With r2SCAN, we obtain for ordered TiFe₂Ge₀.₂₅Si₀.₇₅ in R3̄m an average volume of titanium atoms by Bader partitioning of 8.5 Å^3, an average volume of iron atoms by Bader partitioning of 12.1 Å^3, an average volume of germanium atoms by Bader partitioning of 13.8 Å^3 and an average volume of silicon atoms by Bader partitioning of 12.6 Å^3.
Calculations on BaCu₂(AsO₄)₂ in P2₁/c with r2SCAN yield an average volume of barium atoms by Bader partitioning of 25.0 Å^3, an average volume of copper atoms by Bader partitioning of 10.6 Å^3, an average volume of arsenic atoms by Bader partitioning of 7.7 Å^3 and an average volume of oxygen atoms by Bader partitioning of 15.1 Å^3.
Calculations on YPd₂Al₂ in I4/mmm with r2SCAN yield an average volume of yttrium atoms by Bader partitioning of 16.1 Å^3, an average volume of palladium atoms by Bader partitioning of 29.7 Å^3 and an average volume of aluminum atoms by Bader partitioning of 8.5 Å^3.
Calculations on HfNBr in Pmmn with r²SCAN+rVV10 yield an average volume of hafnium atoms by Bader partitioning of 11.4 Å^3, an average volume of nitrogen atoms by Bader partitioning of 15.0 Å^3 and an average volume of bromine atoms by Bader partitioning of 36.6 Å^3.
With r2SCAN, we obtain for Na₃Mg₂TcO₆ in C2/m an average volume of sodium atoms by Bader partitioning of 7.6 Å^3, an average volume of magnesium atoms by Bader partitioning of 4.6 Å^3, an average volume of technetium atoms by Bader partitioning of 9.8 Å^3 and an average volume of oxygen atoms by Bader partitioning of 14.4 Å^3.
Calculations on PbLu₂Te₄ in P2/m with r²SCAN+rVV10 yield an average volume of lead atoms by Bader partitioning of 26.5 Å^3, an average volume of lutetium atoms by Bader partitioning of 15.9 Å^3 and an average volume of tellurium atoms by Bader partitioning of 44.7 Å^3.
Calculations on Ba₁₁Cd₆Sb₁₂ in C2/m with r²SCAN+rVV10 yield an average volume of barium atoms by Bader partitioning of 29.6 Å^3, an average volume of cadmium atoms by Bader partitioning of 26.0 Å^3 and an average volume of antimony atoms by Bader partitioning of 47.1 Å^3.
With r²SCAN+rVV10, we obtain for Tl₂Rh₂USe₆ in C2/m an average volume of thallium atoms by Bader partitioning of 30.8 Å^3, an average volume of rhodium atoms by Bader partitioning of 15.5 Å^3, an average volume of uranium atoms by Bader partitioning of 20.0 Å^3 and an average volume of selenium atoms by Bader partitioning of 27.2 Å^3.